Simulation summary

Crystal; Symmetry; Functional; Static dielectric constant; experimental value
sodium acid fluoride; R-3m; PBEsol; 4; -
strontium gallium tantalate; I4/m; PBE; 31; Sr(Ga0.5Ta0.5)O3 (alloy, cubic): static permittivity = 26.9